Calculated properties

hafnium titanium nitride (HfTi2N3) (#10) by GGA-PBEsol => density of states within about 0.4 eV of the Fermi level 0.411 states/eV per atom